First-principles data

SnZnTi₂ in I4/mmm
functional: PBEsol
ΘD (elastic): 398.9 K

ordered Mg₀.₄Hg₀.₂Zn₀.₄Se in I4̄m2
functional: PBEsol
ΘD (elastic): 219.3 K

Sc3RuCoAlGa3 in P-6
functional: MACE-MPA-0 (machine-learned potential)
ΘD (elastic): 409.8 K

Zn₂MgSSe₂ in I4̄m2
functional: PBEsol
ΘD (elastic): 275.7 K